SrPbHfTiO6 (Pm), at 6 GPa
functional: DFT-PBEsol
volume per atom: 13 Å3/atom

Al2AsSb (R3m)
functional: DFT-r2SCAN
volume per atom: 26 Å3/atom